Calculated properties

compound; space group; system; theory; result
Cr3B4; #71; ε_biax = +2% in the (001) plane, all other strains zero; DFT-PBE; "mean distance to the nearest neighbour 1.943 Å; shortest distance from Cr to its first shell of neighbours 2.146 Å; longest distance from Cr to its first shell of neighbours 2.352 Å"
MoNiSi; #216; at the lattice parameters of TaNiSi; DFT-PBE; "mean distance to the nearest neighbour 2.454 Å; mean distance from the Mo site to its 4 nearest neighbours 2.454 Å"